Calculated properties

## MgY2Al (space group P4/mmm), neutral Al vacancy, 32-atom cell, from the pure elements
r2SCAN+D3(BJ)+SOC results
formation energy: 2.49 eV